Calculated properties

When Hf2Ga2Al [Fdd2] is calculated with r²SCAN+rVV10, the density of states within about 0.4 eV of the Fermi energy is 0.449 states/eV per atom.
We ran r2SCAN on NiSnO₃ (101̄1) [R3̄] (8.6 Å thick) (remark: doubtful: two programs disagree under PBEsol) and found that its computed VBM–CBM gap is 1.20 eV.
We ran r2SCAN on a neutral As vacancy (4-fold site) in MoAs2 [Cmc21] (36-atom cell) and found that its density of states within about 0.4 eV of the Fermi energy is 0.365 states/eV per atom.
We ran r²SCAN+rVV10 on the neutral Cu vacancy (V_Cu) in Pt₂CuAl₂ [P4/mbm] (pure-element reservoirs, 30-atom supercell) and found that its defect formation enthalpy ΔHf is 0.40 eV.
We ran PBEsol on the (10-11) surface of Ca4Se3 [R-3m] (3.5 Å film) (remark: doubtful) and found that its density of states within about 0.2 eV of the Fermi energy is 0.589 states/eV per atom.
We ran PBEsol on NaCaP (110) [F4̄3m] (14.2 Å thick) and found that its valence band maximum below the vacuum level is 3.86 eV.
When Ir₃PtB₈ [Fmm2] is calculated with PBEsol, the formation energy is -0.05 eV per atom.
We ran HSE06 on a Sb substitutional on Ge (Sb_Ge) (site 1 of 3) in Ge₅Te₆ [C2/m] (1 in every 15 substituted) and found that its density of states within about 0.4 eV of the Fermi energy is 0.431 states/eV per atom.
We ran HISS on NaO (112̄0) [P6₃/mmc] (3.7 Å thick) and found that its computed VBM–CBM gap is 3.17 eV.
When a Lu substitutional on Y (Lu_Y) in tetragonal YSi₂ (1 in every 10 substituted) is calculated with r2SCAN, the substitution energy E_sub is 0.44 eV.
When MgCd2SSe2 [Cmc21] is calculated with PBEsol, the volume is 26.2 Å3/atom.
When Pt₆AgIn [P4/mmm] is calculated with HISS, the density of states within about 0.4 eV of the Fermi energy is 0.621 states/eV per atom.